DFT results

a photodiode's simulation (drift-diffusion, with HSE06's gap and AMSET on r2SCAN's bands) run on ZrGeO4 (space group Cmmm), wavelength: 193, thickness: 1200, diameter: 40, bias: 3, gap: HSE06, bands: semilocal finished: bandwidth (BW) as a photodiode = 11.68 GHz, quantum efficiency under 193 nm illumination = 100 %, η × f_3dB = 11.68 GHz, saturation photocurrent density = 2677.2 A/cm²
a photodiode's simulation (drift-diffusion, with HSE06's gap and AMSET on r2SCAN's bands) run on CuBS2 (space group Cc) finished: bandwidth (BW) as a photodiode = 2.56 GHz, η × f_3dB = 2.56 GHz, saturation photocurrent density = 121.8 A/cm², quantum efficiency under 355 nm illumination = 100 %
a photodiode's simulation (drift-diffusion, with HSE06's gap and AMSET on r2SCAN's bands) run on ZnHgAsBr (space group Pna21), wavelength: 355, thickness: 2000, diameter: 80, bias: 5, gap: HSE06, bands: semilocal finished: bandwidth (BW) as a photodiode = 3.67 GHz, quantum efficiency under 355 nm illumination = 100 %, η × f_3dB = 3.67 GHz, saturation photocurrent density = 241.0 A/cm²
a photodiode's simulation (drift-diffusion, with HSE06's gap and AMSET on r2SCAN's bands) run on USr2BaO6 (space group Pc) finished: bandwidth (BW) as a photodiode = 0.17 GHz, η × f_3dB = 0.17 GHz, saturation photocurrent density = 24.5 A/cm², quantum efficiency under 248 nm illumination = 100 %
a photodiode's simulation (drift-diffusion from r2SCAN and HSE06, with an input set by hand) run on CdBiO3 (space group R3), wavelength: 430, thickness: 400, diameter: 20, bias: 0.8, gap: HSE06, bands: semilocal, shift: 0.12 (remark: with an input set by hand) finished: bandwidth (BW) as a photodiode = 11.36 GHz, quantum efficiency under 430 nm illumination = 99 %, η × f_3dB = 11.30 GHz, saturation photocurrent density = 3391.3 A/cm²
a photodiode's simulation (drift-diffusion, with HSE06's gap and AMSET on r2SCAN's bands) run on PdSi3P4 (space group I-42m), wavelength: 630, thickness: 600, diameter: 10, bias: 0.5, gap: HSE06, bands: semilocal finished: bandwidth (BW) as a photodiode = 20.83 GHz, quantum efficiency under 630 nm illumination = 100 %, η × f_3dB = 20.83 GHz, saturation photocurrent density = 2057.8 A/cm²
a photodiode's simulation (drift-diffusion, with HSE06's gap and carriers and r2SCAN's spectrum) run on SrCa2PbSe4 (space group P4/mmm), wavelength: 980, thickness: 1000, diameter: 20, bias: 1, gap: HSE06, bands: hse06 finished: bandwidth (BW) as a photodiode = 19.62 GHz, quantum efficiency under 980 nm illumination = 100 %, η × f_3dB = 19.58 GHz, saturation photocurrent density = 1691.6 A/cm²
a photodiode's simulation (drift-diffusion, with HSE06's gap and AMSET on r2SCAN's bands) run on Y2O2S (space group Immm), wavelength: 266, thickness: 1000, diameter: 30, bias: 2, gap: HSE06, bands: semilocal finished: bandwidth (BW) as a photodiode = 2.02 GHz, quantum efficiency under 266 nm illumination = 28 %, η × f_3dB = 0.57 GHz, saturation photocurrent density = 837.9 A/cm²